First-principles data

Crystal; Space group; System; Functional; Result
orthorhombic NiSi; No. 62; MnP-type cell with c > a > b, [001] shear loading on (010), otherwise stress-free; r²SCAN; "d(Ni–Ni) (most elongated Ni–Ni bond, shear strain γ = 11.2%) 2.987 angstrom; d(Ni–Ni) (most elongated Ni–Ni bond, shear strain γ = 12.2%) 3.045 angstrom; d(Ni–Ni) (most elongated Ni–Ni bond, shear strain γ = 14%) 3.160 angstrom"
cubic NiAl; No. 221; pulled along [100] under a steady isostatic pressure of 8 GPa, otherwise free to deform, stress and strain zeroed after pressurization; r²SCAN; "interatomic distance for the most elongated Ni–Ni neighbor pair under 27.5% tensile strain 3.597 angstrom; interatomic distance for the most elongated Ni–Ni neighbor pair under 30% tensile strain 3.668 angstrom; interatomic distance for the most elongated Ni–Ni neighbor pair under 32.5% tensile strain 3.738 angstrom; interatomic distance for the most elongated Ni–Ni neighbor pair under 35% tensile strain 3.809 angstrom; interatomic distance for the most elongated Ni–Ni neighbor pair under 37.5% tensile strain 3.880 angstrom"